Calculations on ordered GeTe$_{0.5}$S$_{0.5}$ in P2$_{1}$/m with HSE06 with spin-orbit coupling yield an excess of the least direct gap over the band gap by HSE06 with spin-orbit coupling of 0.22 eV and a narrowing of HSE06's band gap by spin-orbit coupling of 0.04 eV.

With HSE06 with spin-orbit coupling, we obtain for chalcopyrite LiGaTe$_{2}$ an excess of the least direct gap over the band gap by HSE06 with spin-orbit coupling of 0.09 eV and a narrowing of HSE06's band gap by spin-orbit coupling of 0.31 eV.

With HSE06 with spin-orbit coupling, we obtain for HgZnSeS in R3m an excess of the least direct gap over the band gap by HSE06 with spin-orbit coupling of 0.00 eV and a narrowing of HSE06's band gap by spin-orbit coupling of 0.06 eV.

Calculations on ordered Hg$_{0.25}$Zn$_{0.75}$Se in P-43m with HSE06 with spin-orbit coupling yield an excess of the least direct gap over the band gap by HSE06 with spin-orbit coupling of 0.00 eV and a narrowing of HSE06's band gap by spin-orbit coupling of 0.14 eV.

With HSE06 with spin-orbit coupling, we obtain for MgIn$_{2}$Te$_{4}$ in I-4 an excess of the least direct gap over the band gap by HSE06 with spin-orbit coupling of 0.00 eV and a narrowing of HSE06's band gap by spin-orbit coupling of 0.31 eV.

Calculations on beta-SnS with HSE06 with spin-orbit coupling yield an excess of the least direct gap over the band gap by HSE06 with spin-orbit coupling of 0.52 eV and a narrowing of HSE06's band gap by spin-orbit coupling of 0.02 eV.

Calculations on MgCd$_{2}$ZnTe$_{4}$ in I-4 with HSE06 with spin-orbit coupling yield an excess of the least direct gap over the band gap by HSE06 with spin-orbit coupling of 0.00 eV and a narrowing of HSE06's band gap by spin-orbit coupling of 0.30 eV.

Calculations on chalcopyrite CdSnP$_{2}$ with HSE06 with spin-orbit coupling yield an excess of the least direct gap over the band gap by HSE06 with spin-orbit coupling of 0.00 eV and a narrowing of HSE06's band gap by spin-orbit coupling of 0.01 eV.

With HSE06 with spin-orbit coupling, we obtain for Mg$_{2}$CdTe$_{3}$ in Cc an excess of the least direct gap over the band gap by HSE06 with spin-orbit coupling of 0.00 eV and a narrowing of HSE06's band gap by spin-orbit coupling of 0.29 eV.

Calculations on Ga$_{2}$Se$_{5}$ in C2/m with HSE06 with spin-orbit coupling yield an excess of the least direct gap over the band gap by HSE06 with spin-orbit coupling of 0.37 eV and a narrowing of HSE06's band gap by spin-orbit coupling of 0.03 eV.

Calculations on AlSb in F-43m with HSE06 with spin-orbit coupling yield an excess of the least direct gap over the band gap by HSE06 with spin-orbit coupling of 0.56 eV and a narrowing of HSE06's band gap by spin-orbit coupling of 0.23 eV.

Calculations on AgCd$_{2}$GaS$_{4}$ in Pmn2$_{1}$ with HSE06 with spin-orbit coupling yield an excess of the least direct gap over the band gap by HSE06 with spin-orbit coupling of 0.00 eV and a narrowing of HSE06's band gap by spin-orbit coupling of 0.01 eV.

With HSE06 with spin-orbit coupling, we obtain for ordered Mg$_{0.75}$Hg$_{0.25}$Te in P-43m an excess of the least direct gap over the band gap by HSE06 with spin-orbit coupling of 0.00 eV and a narrowing of HSE06's band gap by spin-orbit coupling of 0.28 eV.

With HSE06 with spin-orbit coupling, we obtain for CsSbS2 in P21/c an excess of the least direct gap over the band gap by HSE06 with spin-orbit coupling of 0.17 eV and a narrowing of HSE06's band gap by spin-orbit coupling of 0.02 eV.

Calculations on GeF$_{4}$ in I-43m with HSE06 with spin-orbit coupling yield an excess of the least direct gap over the band gap by HSE06 with spin-orbit coupling of 0.30 eV and a narrowing of HSE06's band gap by spin-orbit coupling of 0.01 eV.

Calculations on CaCrO4 in I41/amd with HSE06 with spin-orbit coupling yield an excess of the least direct gap over the band gap by HSE06 with spin-orbit coupling of 0.00 eV and a narrowing of HSE06's band gap by spin-orbit coupling of 0.00 eV.

With HSE06 with spin-orbit coupling, we obtain for MgB2O4 in Pbcn an excess of the least direct gap over the band gap by HSE06 with spin-orbit coupling of 0.28 eV and a narrowing of HSE06's band gap by spin-orbit coupling of 0.00 eV.

Calculations on In2Te5 in C2/m with HSE06 with spin-orbit coupling yield an excess of the least direct gap over the band gap by HSE06 with spin-orbit coupling of 0.28 eV and a narrowing of HSE06's band gap by spin-orbit coupling of 0.02 eV.

Calculations on Ba$_{2}$Hf$_{7}$O$_{16}$ in R-3 with HSE06 with spin-orbit coupling yield an excess of the least direct gap over the band gap by HSE06 with spin-orbit coupling of 0.21 eV and a narrowing of HSE06's band gap by spin-orbit coupling of 0.00 eV.

With HSE06 with spin-orbit coupling, we obtain for Ag2HgGeSe2S2 in C2 an excess of the least direct gap over the band gap by HSE06 with spin-orbit coupling of 0.00 eV and a narrowing of HSE06's band gap by spin-orbit coupling of 0.05 eV.

Calculations on Zn(N$_{3}$)$_{2}$ in C2 with HSE06 with spin-orbit coupling yield an excess of the least direct gap over the band gap by HSE06 with spin-orbit coupling of 0.01 eV and a narrowing of HSE06's band gap by spin-orbit coupling of 0.00 eV.

With HSE06 with spin-orbit coupling, we obtain for BiHg2I2 in P-1 an excess of the least direct gap over the band gap by HSE06 with spin-orbit coupling of 0.27 eV and a narrowing of HSE06's band gap by spin-orbit coupling of 0.35 eV.

With HSE06 with spin-orbit coupling, we obtain for K2GeF6 in P63mc an excess of the least direct gap over the band gap by HSE06 with spin-orbit coupling of 0.00 eV and a narrowing of HSE06's band gap by spin-orbit coupling of 0.01 eV.

With HSE06 with spin-orbit coupling, we obtain for Bi$_{2}$MoO$_{6}$ in Cmce an excess of the least direct gap over the band gap by HSE06 with spin-orbit coupling of 0.22 eV and a narrowing of HSE06's band gap by spin-orbit coupling of -0.04 eV.